Simulation summary

Compound, Symmetry, System, lab value, Method, Remark, Theoretical band gap [eV]
PdNiCo₂Zr₈, P422, -, -, HSE06, -, 0.00
ZnPtScMg, F-43m, -, -, HISS, -, 0.00
Co₂La₂GeSi, P4mm, -, -, r2SCAN, -, 0.00
Zn₅Hg₃S₅Se₃, P3m1, -, -, SCAN0, -, 1.50
GaIn₄AsSb₄, Imm2, at 4.5 GPa, -, HSE06, -, 0.61
MgSbTe₂Br, C2/m, -, -, r²SCAN0, -, 2.59
TiNa₂O₃, Imm2, -, -, revM06, -, 7.37
PtPdSb₂, P-3m1, -, -, PBEsol, -, 0.00
WMn2Ga, Fm-3m, -, -, r2SCAN, -, 0.00
Sn₃TeSe₅, R3, -, -, r²SCAN+rVV10, doubtful: it relaxed to a cell whose proportions differ from the given one's by over 8%, 0.58
YSH, P6₃/mmc, -2% biaxial strain in the (11-20) plane, -, HSE06, -, 2.72
NaAlSe2, P-3m1, -, -, DSH, -, 3.09
Ca4PCl5, C2/m, "+2% uniaxial strain along [100], other dimensions held", -, DD-PBE0, -, 3.94
MgCN₂, P6₃/mmc, -, -, HISS, -, 5.63
InTiSc₂O, P4/mmm, -, -, HSE06, -, 0.00
Ni₄SeTe₃, R3m, -, -, HISS, doubtful: it relaxed to a cell whose proportions differ from the given one's by over 8%, 0.00
MoPt2, Immm, -0.5% uniaxial strain along [100], -, HSE06, -, 0.00
AlTiC₂, P4/mmm, on the lattice of HfAlC2, -, revTPSS, -, 0.00
Cs2LiYBr6, Fm-3m, -, band gap = 5.7 eV, PBE0, -, 6.09
In4Al2PAs5, P3m1, -, -, PBE0, -, 1.71
K2BaMo2O8, R-3m, -, -, TPSS, -, 4.78
CrBa₂SbO₆, Fm-3m, -, -, r2SCAN, -, 1.02
CaS, P6₃/mmc, +0.5% uniaxial strain along [11-20], unstrained CaS (Fm-3m): band gap = 4.4 eV, DD-PBE0, -, 4.00
SnY₄Ge₃, Cm, -, -, r2SCAN, -, 0.00